Calculated properties

rev-vdW-DF2 run on dissociation of adsorbed Ta(CH3O)3(NH2) to adsorbed Ta(CH3O)3 and NH2 on N-terminated ε-TaN(10-11) finished: transition-state Ta–N bond length for the bond being broken = 3.14 Å, abs(ν_imag) at the TS, rigid slab = 92 cm^-1, net Bader charge of the adsorbate at the transition state = -0.21 e, zero-point energy correction to the forward activation energy = -0.09 eV